First-principles data

compound & functional & energy relative to the starting structure [eV] \\
\hline
Si: the Si(001) surface with 1 Br, 1 Cl, 1 Si and 1 H added, structure e84c77 & PBEsol & -0.30 \\
HfO2: the (−111) surface of monoclinic HfO2 with 2 F and 2 H added, and 1 O removed, structure 59d949 & r2SCAN & -3.43 \\